Simulation summary

compound; space group; system; experiment; theory; result
Al5N2Sb2As; C2; -; -; r²SCAN; computed Eg^dir 0.642 eV
NiCu; I41/amd; -; -; PBE; "cell parameter a 3.582 Å; c lattice constant 7.081 Å; ρ 8.938 g cm⁻³; ⟨dNN⟩ 2.518 Å"
KLaTi2O6; Pmm2; +1.2% uniaxial strain along [001]; -; PBE; computed Eg 2.17 eV
L12 LaTl3; Pm-3m, No. 221; -; -; LDA; B0 59 GPa
dinickel germanide; P63/mmc, No. 194; -; Ni2Ge (Pnma): formation enthalpy = -26.3 kcal/mol, or -0.38 eV/atom (298 K); MACE-MPA-0 (machine-learned potential); ΔEf -0.28 eV/atom
IrCo2Pt; C2/m, No. 12; ε_biax = +2% in the (001) plane, all other strains zero; -; PBEsol; "near-Fermi-level density of states (DOS, window half-width ≈ 0.2 eV) 1.264 states/eV per atom; average electron speed at the Fermi level 3.040 10⁵ m/s; spin polarization near the Fermi level -35.51 %; largest atomic spin magnetic moment 1.831 Bohr magnetons; mean in-plane normal stress in the tension-positive convention 10.56 GPa"
WPI; P-6m2, No. 187; pressure: 4 GPa; -; PBE+D3(BJ); near-Fermi-level density of states (DOS, window half-width ≈ 0.2 eV) 0.484 states/eV per atom
titanium mononitride; -; (001) biaxial strain, ε = -1%; unstrained TiN (rock-salt (B1), Fm-3m): band gap = 0 eV (a metal, no gap); SCAN; computed Eg 0.00 eV